Calculated properties

Within PET-MAD-S 1.6 (machine-learned potential), CaHfGa in P4/nmm is found to have a shear modulus (VRH average) of 30.51 GPa, a Hill Young's modulus E$_{H}$ of 77.11 GPa, a single-crystal elastic constant C11 of 94.52 GPa, a single-crystal elastic constant C12 of 33.13 GPa, a single-crystal elastic constant C13 of 39.77 GPa and a single-crystal elastic constant C33 of 75.87 GPa.